DFT results

When Hf₃CoNi₂ intermetallic (space group P4/mmm, No. 123) is calculated with r²SCAN, the net magnetic moment μ is 0.13 μ_B/atom.